First-principles data

[DFT-PBEsol] rhombohedral alite (tricalcium silicate), neutral V_O (site 2 of 9), 27-atom supercell, elemental reference states: formation energy = 5.81 eV
[DFT-PBE] Cr1 Mo1 N2 in P6_3/mmc, hexagonal (remark: doubtful): density of states within about 0.2 eV of the Fermi level = 0.634 states/eV per atom, shear modulus (Hill average) = 210.2 GPa, Young's modulus (Hill average) = 524.8 GPa, elastic constant C11 = 583.5 GPa, elastic constant C12 = 192.5 GPa, elastic constant C13 = 208.2 GPa
[DFT-PBE] C1 Ge1 Si2 in P-4m2, tetragonal, neutral Ge_Si, (001) biaxial strain ε = -1% (indexed on the ordered crystal's axes), 32 atoms per cell: mean outward shift of the defect site's first shell of neighbours = 0.083 Å, largest shift of a host atom = 0.083 Å
[DFT-PBEsol] CsI3 in Pnma, S substituting for I (4-fold site), 1 in 24: net spin moment of the cell = 1 μB, largest spin moment on one atom = 0.238 μB